Formula	Space group	System	Method	Remark	Result
Nb2SnC MAX phase	P63/mmc	-	TASK	not checked against measurements	(ρ₀λ)_a, constant mean free path 9.81 ×10⁻¹⁶ Ω m²; resistivity–mean free path product for transport along c, constant-λ approximation 17.8 ×10⁻¹⁶ Ω m²; ρλ averaged over directions at constant λ 11.5 ×10⁻¹⁶ Ω m²
F-covered monoclinic HfO₂(-111), 18.3 F atoms/nm²	-	reaction Hf* + 4 F* + 4 NH3(g) → Hf vacancy + Hf(NH2)4(g) + 4 HF(g) at a top Hf atom (originally bonded to already come out onto the surface, 6.3 Å from its site, and has 6 F), restructured surface, 1.31 nm² supercell	RPBE//r2SCAN+rVV10	r2SCAN+rVV10 missed its lab check on which materials etch; the surface has many rebuilt forms, and lower ones may exist; the surface is metastable, as it has a lower form	energy of the overall reaction per atom removed 6.07 eV
non-crystalline In–Ga–Zn oxide with [In]:[Ga]:[Zn] = 2:1:1	-	In atom (bonded to 4 O and 1 H; to 5 O without the defect; 2.21 Å from the defect) at an O vacancy holding one H (charge +1; as H on metal; the missing O was bonded to 1 In, 1 Ga and 1 Zn; nearest metals Ga at 1.8 Å, In at 2.3 Å, Zn at 2.6 Å, Ga at 3.3 Å and Zn at 3.5 Å)	r2SCAN meta-GGA	such values missed their lab check, which had only other elements; a learned potential made the glass	¹¹⁵In quadrupole coupling C_Q (eQV_zz/h) 321 MHz; asymmetry parameter of the nuclear quadrupole interaction 0.20
c-indium oxide	-	magnesium–fluorine complex (Mg_In–F_O), charge +1, spin 1/2, on the In site with 6 O at a mean 2.18 Å, about C1 symmetry, nucleus: O with 4 In at 2.14 to 2.30 Å, 2.7 Å from the atom with the most spin	r2SCAN on HSE06 geometries	-	¹⁷O quadrupolar coupling constant CQ -1.40 MHz; Voronoi spin population of the atom 0.117 electrons
non-crystalline In–Ga–Zn oxide with [In]:[Ga]:[Zn] = 4:1:1	-	In atom (bonded to 5 O; 2.26 Å from the defect) at interstitial H (charge +1; as a hydroxyl; nearest metals In at 2.3 Å, In at 2.6 Å, Zn at 2.6 Å, In at 2.6 Å and In at 2.8 Å)	r2SCAN meta-GGA	not checked against measurements; a learned potential made the glass; without the cell's charged background, about 0.2 eV higher per unit of positive charge; with the core hole its sign may differ	In 1s XPS binding energy shift (initial-state approximation) referenced to the mean of all In sites in the defect-free film 0.20 eV; In 1s binding energy shift in the initial-state approximation, relative to the same atom without the defect 0.37 eV
the gas-phase insertion TiI4 + SiH2 → Ti(SiH2I)I3	-	-	collision theory for hard spheres 5 Å across	not checked against measurements; no saddle was found, and the real rate may be far lower; one step's saddle wasn't found in DFT; may be far slower at low pressure	log10 of the upper-bound bimolecular rate constant in cm³/(molecule·s) at 100 °C (high-pressure limit) -9.4; log10 of the upper-bound bimolecular rate constant in cm³/(molecule·s) at 200 °C (high-pressure limit) -9.3; log10 of the upper-bound bimolecular rate constant in cm³/(molecule·s) at 300 °C (high-pressure limit) -9.3; log10 of the upper-bound bimolecular rate constant in cm³/(molecule·s) at 400 °C (high-pressure limit) -9.3
gaseous Ru(allyl)I	-	name: (allyl)iodoruthenium	B2GP-PLYP-D3(BJ)//ωB97X-D3(BJ)	not checked against measurements; probably a little low, as the bonds to iodine come out too short	electron affinity (vertical) 1.88 eV; anion VDE 2.04 eV
β-gallium oxide	C2/m, monoclinic	interstitial nitrogen, charge +3, atom: O with 1 N at 1.39 Å and 1 Ga at 1.96 Å, 1.4 Å from the defect	HSE06 ΔSCF on r2SCAN geometries	such values missed their lab check; metastable, as the same atoms form a lower defect	oxygen 1s core-electron binding energy minus its value at the same site in the defect-free lattice 3.70 eV; O 1s BE shift referenced to the mean over O sites in the pristine host 3.47 eV
zinc-blende InP	F-43m	Co on In's site, charge -1, 3 unpaired electrons	r2SCAN + T-matrix	not checked against measurements; the defect's scattering is probably a little low; a weak resonance can come from the cell's size; leaves out scattering by the defect's spin or reorientation	resonant frequency of phonon–defect scattering 3.0 THz
two-atom system of uncharged B and Ca in free space	-	lowest electronic state found, relative to the separated-atom limit	scalar-relativistic PBE0	not checked against measurements	interatomic potential at 0.35 Å 703.5 eV; interatomic potential at 0.4 Å 506.0 eV; interatomic potential at 0.45 Å 377.3 eV; interatomic potential at 0.5 Å 290.3 eV; interatomic potential at 0.6 Å 181.1 eV; interatomic potential at 0.7 Å 112.4 eV
distorted, bare (100) slab of cubic TaN	-	surface Ta atom (bonded to 5 N, and to O of the adsorbate; 0.6 Å below the adsorbate-free surface's top heavy atom) beside reacted CO (turned into CNO (with N from the slab, on Ta)), coverage = 0.65/nm2	RPBE ΔSCF on r2SCAN+rVV10 geometries	its lab check passed, but had no case like this; the thin slab distorts; the surface is metastable, as it has a lower form; includes a rearrangement of the slab; the slab is probably too thin, so it may be 0.4 eV off; its calibration, in a metal, may not carry over; other products may be lower	EB(Ta 4f7/2) (EF = 0, calibrated to one experimental line) 23.83 eV
sapphire (alumina)	-	germanium-for-aluminum substitution, charge -2, spin 1/2, about C3 symmetry, nucleus: Al with 6 O at 1.87 to 2.06 Å, 2.94 Å from the atom with the most spin	PBEsol on HSE06 geometries	this charge is never the stable one; the isotropic part lacks core polarization	isotropic component of the aluminum-27 hyperfine interaction 67.2 MHz; axial hyperfine coupling constant b of ²⁷Al with A∥ = a + 2b 5.33 MHz